Calculated properties

Crystal	Symmetry	Method	Wire-grid extinction ratio at 248 nm [dB]	Wire-grid transmittance at 248 nm [%]
VMoO5F	No. 4	Meep, on r2SCAN+U with the gap of HSE06	40.9	40